- a C vacancy near the interface of SiO2 on 4H-SiC(1-100), 0.2 Å into the 4H-SiC from interface 2, at a site bonded to 1 O + 3 Si: r²SCAN (remark: one site in one model; shallow levels aren't counted; the defect moves or rebonds away from this site; includes a wider rearrangement of the stack) q (stable for all EF in the 4H-SiC gap) 0.00 e